crystal, space group, case, method, remark, result
PtTe5, Cmmm, at p = 3 GPa, optPBE-vdW, -, density of electronic states g(E) within roughly 0.2 eV on either side of the Fermi level 0.357 states/eV per atom
CoMoNb2, P4/mmm, "[001] axis strained by +3.6%, remaining dimensions unchanged", LDA, -, density of electronic states g(E) within roughly 0.2 eV on either side of the Fermi level 1.053 states/eV per atom; ⟨vF⟩ 2.820 10⁵ m/s; largest atomic spin magnetic moment 0.000 Bohr magnetons
Al3CuAu2, P-3m1, -, PBEsol, -, density of electronic states g(E) within roughly 0.2 eV on either side of the Fermi level 0.255 states/eV per atom
AlP, P-6m2, -, HSE06, -, density of electronic states g(E) within roughly 0.2 eV on either side of the Fermi level 0.234 states/eV per atom; ⟨vF⟩ 14.06 10⁵ m/s
HfSb2, I4/mcm, -, LDA, -, density of electronic states g(E) within roughly 0.2 eV on either side of the Fermi level 0.248 states/eV per atom
Zn2SrGe2, C2/m, -, HSE06, -, density of electronic states g(E) within roughly 0.2 eV on either side of the Fermi level 0.069 states/eV per atom
GaAg3Mg4, P4/mmm, -, PBEsol, -, density of electronic states g(E) within roughly 0.2 eV on either side of the Fermi level 0.272 states/eV per atom
Hf3S, R-3c, -, LDA (VWN), -, density of electronic states g(E) within roughly 0.2 eV on either side of the Fermi level 0.672 states/eV per atom
AgCu3, I4/mmm, using the Pd3Ag cell parameters, r2SCAN, -, density of electronic states g(E) within roughly 0.2 eV on either side of the Fermi level 0.305 states/eV per atom; ⟨vF⟩ 11.14 10⁵ m/s; directionally averaged bare plasma frequency 8.396 eV; basal-plane Drude plasma energy ħω_p 8.327 eV; orientationally averaged ρλ figure of merit 8.238 10⁻¹⁶ Ω m²; basal-plane ρλ 8.344 10⁻¹⁶ Ω m²
CuIrTi, Cmcm, -, AM05, -, density of electronic states g(E) within roughly 0.2 eV on either side of the Fermi level 0.404 states/eV per atom
YMg6Sr, P4/mmm, using the CaMg6Y cell parameters, PBEsol, -, density of electronic states g(E) within roughly 0.2 eV on either side of the Fermi level 0.838 states/eV per atom
NbTiPb2O6, P4/mmm, "+2% equibiaxial strain in (001), other strain components zero", r2SCAN, -, density of electronic states g(E) within roughly 0.2 eV on either side of the Fermi level 0.261 states/eV per atom; strain energy 13.73 meV/atom; mean in-plane normal stress in the tension-positive convention 8.094 GPa
CuAuSc2Ge2, P3m1, -, HSE06, -, density of electronic states g(E) within roughly 0.2 eV on either side of the Fermi level 0.128 states/eV per atom
PtIr2, Immm, using the Ir2Ni cell parameters, r²SCAN+SOC, -, density of electronic states g(E) within roughly 0.2 eV on either side of the Fermi level 0.933 states/eV per atom; ⟨vF⟩ 5.281 10⁵ m/s
Al2Co3V, P4/mmm, -1.2% strain applied along the [001] axis, HSE06, -, density of electronic states g(E) within roughly 0.2 eV on either side of the Fermi level 0.288 states/eV per atom; spin polarization near the Fermi level 32.26 %; largest atomic spin magnetic moment 1.526 Bohr magnetons
GaFe2Mn, Fm-3m, -, r2SCAN, not the ground state, density of electronic states g(E) within roughly 0.2 eV on either side of the Fermi level 0.844 states/eV per atom; ⟨vF⟩ 2.846 10⁵ m/s; spin polarization near the Fermi level -44.02 %; largest atomic spin magnetic moment 2.780 Bohr magnetons